Task: estimate the RPBE on rescaled rev-vdW-DF2 geometries result for substitutional H at a site 4.6 Å below the Ru(101̄0) surface (H at the vacancy edge, cost of creating the vacancy included) (remark: the same calculation in rev-vdW-DF2 missed its lab check on pure metals).
Answer: substitution energy of H for Ru, H from gaseous ½ H₂, Ru returned to solid Ru 2.46 eV